First-principles data

Ni4CoTe8 (space group P-3m1), (0001) surface by the study of adsorption in HSE06+D4 (starting from r²SCAN's structures) → Cl* adsorption energy ΔE_ads (hybrid DFT, HSE06+D4) -1.13 eV